DFT results

With B2GP-PLYP-D3(BJ)//ωB97X-D3(BJ), we obtain for gaseous SnMe3(dmp) (name: (3-dimethylaminopropyl)trimethyltin) (remark: not checked against measurements) a first vertical ionization energy of 8.23 eV and a first adiabatic ionization energy (cation relaxes to a rearranged structure) of 7.02 eV.
Calculations on gaseous GeMeI3 (name: triiodo(methyl)germane) with PBE0-D3(BJ)//ωB97X-D3(BJ) (remark: not checked against measurements) yield a first vertical ionization energy of 8.96 eV, a first adiabatic ionization energy (cation relaxes to a rearranged structure) of 8.79 eV and an adiabatic electron affinity (AEA) of 2.04 eV.